DFT results

Task: estimate the DD-PBE0 on HSE06 geometries result for Be substituting for Ga neighboring Fe substituting for Ga in beta-gallium(III) oxide (C2/m) (charge -1, spin 5/2, on the Ga site with 4 O at a mean 1.84 Å and the Ga site with 6 O at a mean 2.00 Å, about C1 symmetry, nucleus: Be with 4 O at 1.65 to 1.81 Å, part of the defect, 3.17 Å from the atom with the most spin).
Answer: isotropic hyperfine coupling constant for ⁹Be -0.28 MHz, ⁹Be anisotropic hyperfine parameter b (A∥ = a + 2b) -0.37 MHz, C$_Q$(⁹Be) 0.36 MHz and site spin magnetisation (Voronoi-cell integration) 0.007 electrons

Task: estimate the rev-vdW-DF2 result for SiHCl2 adsorbed on Si-terminated TaSi2(10-12) precovered with 7.9 CH3 per nm² (1.53 nm² cell) (remark: the surface itself rearranges; the layer rearranges into a higher form than its reference, and a lower one may exist; an adsorbed state may be short-lived; the layer has a lower arrangement that the search missed).
Answer: net QTAIM charge on the adsorbate -0.72 e, adsorption-induced work function change 0.33 eV and ω$_{max}$ of the adsorbate (harmonic) 1542 cm⁻¹